Calculated properties

We ran r²SCAN on AlIr$_{2}$TaCa (I$\bar{4}$m2) and found that its principal EFG component V$_{zz}$ at the Ca site is 2.46 ×10²¹ V/m², its η of the EFG at Ca is 0.00, its size of the Ca NMR quadrupolar coupling C$_{Q}$ is 2.43 MHz, its highest zero-field quadrupole resonance frequency of the Ca nuclei is 0.520 MHz, its principal EFG component V$_{zz}$ at the Ta site is 6.61 ×10²¹ V/m² and its η of the EFG at Ta is 0.00. When AlAu$_{6}$Ba (R$\bar{3}$m) is calculated with r²SCAN, the principal EFG component V$_{zz}$ at the Ba site is -5.45 ×10²¹ V/m², the η of the EFG at Ba is 0.00, the size of the Ba NMR quadrupolar coupling C$_{Q}$ is 31.1 MHz, the highest zero-field quadrupole resonance frequency of the Ba nuclei is 15.5 MHz, the principal EFG component V$_{zz}$ at the Al site is 5.20 ×10²¹ V/m² and the η of the EFG at Al is 0.00. We ran r²SCAN on UCrSe$_{3}$ (Pnma) and found that its principal EFG component V$_{zz}$ at the Cr site is 1.05 ×10²¹ V/m², its η of the EFG at Cr is 0.12, its size of the Cr NMR quadrupolar coupling C$_{Q}$ is 3.80 MHz and its highest zero-field quadrupole resonance frequency of the Cr nuclei is 1.90 MHz. When VNbEu$_{2}$O$_{6}$ (P2$_{1}$/c) is calculated with r2SCAN+U, the principal EFG component V$_{zz}$ at the Eu site is -9.15 ×10²¹ V/m², the η of the EFG at Eu is 0.33, the size of the Eu NMR quadrupolar coupling C$_{Q}$ is 200 MHz, the highest zero-field quadrupole resonance frequency of the Eu nuclei is 58.7 MHz, the principal EFG component V$_{zz}$ at the Nb site is -1.63 ×10²¹ V/m² and the η of the EFG at Nb is 0.28.